Lu2Sc4WN8 (P-4m2) was studied in r2SCAN, where its shear modulus G equals 87 GPa and its elastic modulus equals 222 GPa.